Simulation summary

bare cubic TaN(100), distorted, surface Ta atom (bonded to H and 5 N; 0.7 Å below the adsorbate-free surface's top heavy atom; one of 2 alike) beside intact adsorbed B2H6, coverage 0.65 per nm²
functional: RPBE ΔSCF on r2SCAN+rVV10 geometries
remark: its lab check passed, but had no case like this; the thin slab distorts; the surface is metastable, as it has a lower form; the slab is probably too thin, so it may be 0.4 eV off; its calibration, in a metal, may not carry over; at best metastable, as a reacted form is lower
E$_{B}$(Ta 4f7/2) (E$_{F}$ = 0, calibrated to one experimental line): 23.72 eV

bare Ta(110), surface Ta atom (bonded to 10 Ta, and to 2 C of the adsorbate; level with the adsorbate-free surface's top heavy atom) beside reacted C2H4 (split into C2H2 (on Ta) and 2 × H (on Ta)), coverage 0.81 per nm²
functional: RPBE ΔSCF on r2SCAN+rVV10 geometries
remark: other products may be lower
E$_{B}$(Ta 4f7/2) (E$_{F}$ = 0, calibrated to one experimental line): 22.05 eV
XPS chemical shift of Ta 4f7/2 from the substrate component: 0.48 eV